LuInTe3 [Cmc21] by rev-vdW-DF2 → harmonic average of the effective mass of holes over crystal directions 0.361 mₑ
Lu2TaNbO8 [P2], on the lattice of Gd2TaNbO8 by HSE06+BSE → reflectance (589 nm) 13.52 %, index of refraction n for 589 nm light 2.163
HfNi3Si4 [Pm], -4.5% biaxial strain in the (010) plane by HSE06 hybrid DFT → computed bandgap energy 0.00 eV
VW8 [I4/mmm], +3.6% shear strain between [100] and [001] by BEEF-vdW → DOS near EF (about ±0.2 eV) 0.409 states/eV per atom, elastic strain energy 8.600 meV per atom, τ 4.866 GPa
Mn2IrCo2PdGa2 [P-4m2], at 4 GPa by PBEsol+DMFT → long-time d-shell moment in the paramagnet (maximum over sites) 3.632 Bohr magnetons, maximum instantaneous local moment of a d shell 3.780 Bohr magnetons
Ba3SrAu2O [C2/m], -1% uniaxial strain along [010] by r2SCAN meta-GGA → a-axis length 7.320 Å, b 16.73 Å, c-axis length 4.995 Å, volumetric mass density 6.752 g/cc, average nearest-neighbour interatomic distance 2.865 Å, shortest Sr nearest-neighbour distance 2.498 Å
Ca2LaInSi [I4mm], -1.5% biaxial strain in the (001) plane by r2SCAN meta-GGA → DOS near EF (about ±0.2 eV) 0.920 states/eV per atom, elastic strain energy 3.404 meV per atom, ⟨σ∥⟩ (tension positive) -1.240 GPa
FePd4Ni4 [I4/mmm] by PET-OMat-S (machine-learned potential) → heat of formation -0.01 eV atom⁻¹
PtGeNiSi3 [Pm] by DFT (PBEsol) → volume 14.9 Å^3/atom
Li2O [Pnma], at 8 GPa by HSE06+BSE → lowest direct exciton binding energy 1.052 eV, EX (lowest bright state) 7.345 eV, refractive index at λ = 589 nm from the Bethe–Salpeter equation 1.784; vs measured: Li2O (Fm-3m) at ambient pressure: refractive index = 1.644 (at 589.3 nm, 293 K)
In4AlAs5 [Cm], +1.5% biaxial strain in the (100) plane by HSE06 hybrid DFT → a-axis length 14.09 Å, b 4.317 Å, c-axis length 10.57 Å, volumetric mass density 5.158 g/cc, average nearest-neighbour interatomic distance 2.580 Å, shortest In nearest-neighbour distance 2.634 Å
TiIr2Ga [I4/mmm], -3% uniaxial strain along [001] by PET-OMat-S (machine-learned potential) → elastic strain energy 6.551 meV per atom, uniaxial tensile stress (negative in compression) -4.882 GPa
MnCr3Pt12 [Im-3m] by DFT (PBEsol) → heat of formation -0.25 eV atom⁻¹
Pd2CuSn [Pmma] by DFT-LDA (remark: doubtful: it includes the strain energy of another functional's geometry) → heat of formation -0.35 eV atom⁻¹
V2N [I41/amd] by WC → DOS near EF (about ±0.2 eV) 0.904 states/eV per atom
Pb7Bi2 [P-31m], -0.8% biaxial strain in the (0001) plane by r2SCAN meta-GGA (remark: doubtful: the k-mesh, or the interpolation on it, may be too coarse) → a-axis length 6.157 Å, c-axis length 8.526 Å, average nearest-neighbour interatomic distance 3.483 Å, shortest Pb nearest-neighbour distance 3.483 Å, maximum distance from Pb to its first-shell neighbors 3.556 Å